Computed values

When Li$_{2}$La (#227) is calculated with SevenNet-l3i5 (machine-learned potential) (remark: without LO-TO splitting), the highest Γ-point phonon frequency is 378 cm⁻¹. When rock-salt TiC (Fm-3m) is calculated with PBE (remark: without LO-TO splitting), the highest Γ-point phonon frequency is 515 cm⁻¹. When RuCoPdSi$_{6}$ (#44) is calculated with PET-OMat-S (machine-learned potential) (remark: without LO-TO splitting), the highest Γ-point phonon frequency is 419 cm⁻¹. When Sr$_{4}$AlGa$_{3}$Si$_{4}$H$_{4}$ (#156) is calculated with MACE-MPA-0 (machine-learned potential) (remark: without LO-TO splitting), the highest Γ-point phonon frequency is 1204 cm⁻¹. We ran PBEsol on a two-dimensional structure of HfZrO$_{4}$ (uniaxial strain ε$_{yy}$ = +2%, y in-plane and ⊥ shortest lattice vector) (remark: without LO-TO splitting) and found that its highest Γ-point phonon frequency is 631 cm⁻¹. When chalcopyrite LiInTe$_{2}$ is calculated with PBE (remark: without LO-TO splitting), the highest Γ-point phonon frequency is 305 cm⁻¹. We ran WC on HfO2 (P42/nmc) (+2% biaxial strain in the (110) plane) (remark: without LO-TO splitting) and found that its highest Γ-point phonon frequency is 660 cm⁻¹. Measurements on unstrained HfO2 (monoclinic, P21/c) find a highest zone-centre phonon of 774 cm⁻¹ (highest Raman-active mode, Raman spectroscopy). We ran PBEsol on InPS$_{4}$ (#82) (-0.75% equibiaxial strain in (100)) (remark: without LO-TO splitting) and found that its highest Γ-point phonon frequency is 545 cm⁻¹.